DFT results

scalar-relativistic ωB97M-V predicts that an isolated pair of neutral Tc and Tl atoms (lowest electronic state found, spin-unrestricted) (remark: unlike r2SCAN's) has a net number of unpaired spins (0.5 Å apart) of 0.00, a net number of unpaired spins (1.1 Å apart) of 0.00 and a net number of unpaired spins (1.5 Å apart) of 0.00. scalar-relativistic LDA predicts that an isolated pair of neutral Ca and W atoms (lowest electronic state found, spin-unrestricted) (remark: unlike r2SCAN's) has a net number of unpaired spins (1.4 Å apart) of 2, a net number of unpaired spins (1.5 Å apart) of 2, a net number of unpaired spins (1.6 Å apart) of 2, a net number of unpaired spins (1.8 Å apart) of 2 and a net number of unpaired spins (2.4 Å apart) of 4. scalar-relativistic Hartree-Fock gives a pair of neutral Fe and Ir atoms in vacuum (lowest electronic state found, unrestricted calculation) (remark: unlike r2SCAN's) a net number of unpaired spins (1.4 Å apart) of 3, a net number of unpaired spins (1.8 Å apart) of 7 and a net number of unpaired spins (2 Å apart) of 3. scalar-relativistic r2SCAN gives a pair of neutral Co and Nb atoms in vacuum (lowest electronic state found, unrestricted calculation) (remark: spin-contaminated, so the true ground state's may differ) a net number of unpaired spins (1 Å apart) of 2, a net number of unpaired spins (1.1 Å apart) of 0.00, a net number of unpaired spins (1.2 Å apart) of 0.00 and a net number of unpaired spins (2 Å apart) of 2. scalar-relativistic r2SCAN predicts that a pair of neutral Na and Cs atoms in vacuum (lowest electronic state found, unrestricted calculation) (remark: the basis may hold a barely bound electron too tightly) has a net number of unpaired spins (0.35 Å apart) of 0.00. scalar-relativistic LDA predicts that a pair of neutral Sc and La atoms in vacuum (lowest electronic state found, unrestricted calculation) (remark: unlike r2SCAN's) has a net number of unpaired spins (0.6 Å apart) of 0.00, a net number of unpaired spins (1.8 Å apart) of 0.00 and a net number of unpaired spins (2.4 Å apart) of 0.00. scalar-relativistic MP2 gives an isolated pair of neutral Nb and In atoms (lowest electronic state found, spin-unrestricted) (remark: less sure, as one determinant describes the pair poorly; unlike r2SCAN's) a net number of unpaired spins (1.8 Å apart) of 6. scalar-relativistic r2SCAN gives an isolated pair of neutral C and Tl atoms (lowest electronic state found, spin-unrestricted) a net number of unpaired spins (0.5 Å apart) of 1, a net number of unpaired spins (0.6 Å apart) of 1, a net number of unpaired spins (0.7 Å apart) of 1, a net number of unpaired spins (0.8 Å apart) of 1, a net number of unpaired spins (0.9 Å apart) of 1 and a net number of unpaired spins (1 Å apart) of 1. scalar-relativistic r2SCAN gives a pair of neutral Xe and Os atoms in vacuum (lowest electronic state found, unrestricted calculation) a net number of unpaired spins (0.9 Å apart) of 0.00, a net number of unpaired spins (1 Å apart) of 0.00, a net number of unpaired spins (1.1 Å apart) of 0.00, a net number of unpaired spins (1.2 Å apart) of 2, a net number of unpaired spins (1.3 Å apart) of 2 and a net number of unpaired spins (1.4 Å apart) of 2. scalar-relativistic CCSD(T) gives a pair of neutral Ag and Tl atoms in vacuum (lowest electronic state found, unrestricted calculation) (remark: unlike r2SCAN's) a net number of unpaired spins (1.6 Å apart) of 0.00. scalar-relativistic ωB97M-V predicts that a pair of neutral As and Ag atoms in vacuum (lowest electronic state found, unrestricted calculation) (remark: unlike r2SCAN's) has a net number of unpaired spins (0.3 Å apart) of 2. scalar-relativistic r2SCAN gives an isolated pair of neutral Nb and Te atoms (lowest electronic state found, spin-unrestricted) a net number of unpaired spins (0.35 Å apart) of 3, a net number of unpaired spins (0.4 Å apart) of 1, a net number of unpaired spins (0.45 Å apart) of 1, a net number of unpaired spins (0.5 Å apart) of 7, a net number of unpaired spins (0.6 Å apart) of 1 and a net number of unpaired spins (0.7 Å apart) of 1. scalar-relativistic Hartree-Fock gives an isolated pair of neutral K and Br atoms (lowest electronic state found, spin-unrestricted) (remark: unlike r2SCAN's) a net number of unpaired spins (1.5 Å apart) of 2. scalar-relativistic r2SCAN predicts that a pair of neutral Sb and Xe atoms in vacuum (lowest electronic state found, unrestricted calculation) has a net number of unpaired spins (0.35 Å apart) of 3, a net number of unpaired spins (0.4 Å apart) of 3, a net number of unpaired spins (0.45 Å apart) of 1, a net number of unpaired spins (0.5 Å apart) of 1, a net number of unpaired spins (0.6 Å apart) of 3 and a net number of unpaired spins (0.7 Å apart) of 1. scalar-relativistic r2SCAN predicts that a pair of neutral Be and Nb atoms in vacuum (lowest electronic state found, unrestricted calculation) has a net number of unpaired spins (0.1 Å apart) of 3, a net number of unpaired spins (0.125 Å apart) of 3, a net number of unpaired spins (0.15 Å apart) of 3, a net number of unpaired spins (0.2 Å apart) of 3, a net number of unpaired spins (0.25 Å apart) of 3 and a net number of unpaired spins (0.3 Å apart) of 3. scalar-relativistic LDA gives a pair of neutral Mg and Cr atoms in vacuum (lowest electronic state found, unrestricted calculation) (remark: unlike r2SCAN's) a net number of unpaired spins (1.1 Å apart) of 2, a net number of unpaired spins (1.3 Å apart) of 2 and a net number of unpaired spins (1.6 Å apart) of 4.